Computed values

[BEEF-vdW] CaMnRuSi2 (100) surface (I-4m2), 6.0-Å-thick slab: net moment = 0.6 μB per atom
[PBEsol] Zr6InC (11-20) surface (R-3), 12.8-Å-thick slab: density of states within about 0.2 eV of the Fermi level = 1.116 states/eV per atom
[PBEsol] Nb2Pd9Zn (P4/mmm), neutral O interstitial defect, 24-atom cell, chemical potentials of the pure elements: defect formation energy = -0.3 eV
[HSE06] BaSr2Ca4 (P3m1), neutral Ba-site vacancy, 28-atom supercell: density of states within about 0.4 eV of the Fermi level = 1.044 states/eV per atom
[r2SCAN] Rb2NbBr2I4 (C2/m) (remark: doubtful: a missing or small moment may come from starting with too little spin, or none): energy of formation = -1.4 eV per atom
[PBEsol] Nb6Zr2VCr3 (Cmmm): mean distance from Zr to its 8 nearest neighbours = 2.886 Å
[r2SCAN] NaSrBi, (10-10) film, thickness ≈ 7 Å, indices referred to the ordered cell, Ca substituted for the outermost Sr: ionization potential = 3.6 eV
[r²SCAN+SOC] Ti3Rh2In3 (P-62m), neutral antisite In on the Ti sublattice, 24-atom cell, chemical potentials of the pure elements: defect formation energy = 1.4 eV
[r2SCAN] RhSn (P-3m1), Cu on the Rh site, 1 out of 18: substitution energy = 0.8 eV
[PET-OMat-S (machine-learned potential)] YbZnSn (P63mc) (remark: doubtful: it relaxed to a cell whose proportions differ from the given one's by over 8%): energy of formation = -0.5 eV per atom
[PBEsol] Au2GaTe3 (Cc), (010) surface, 13.1 Å film: density of states within about 0.2 eV of the Fermi level = 0.495 states/eV per atom
[PBEsol+D3(BJ)] InSeF (C2/m), sheet, thickness of 2 layers: ionization potential = 6.1 eV
[r2SCAN] In5GaN6 (P2), Sn on the In site (site 2 of 3), 1 out of 10: substitution energy = 0.7 eV
[r2SCAN] LaCo4Si (Cmmm): density of states within about 0.4 eV of the Fermi level = 1.212 states/eV per atom, spin polarisation near the Fermi level = -59.04 %, largest spin moment on one atom = 1.324 μB
[r2SCAN] CaNi4Si2 (P42/mnm): density of states within about 0.4 eV of the Fermi level = 0.542 states/eV per atom
[PET-OMat-S (machine-learned potential)] CoPd3Zr2Si4 (C222): energy of formation = -0.8 eV per atom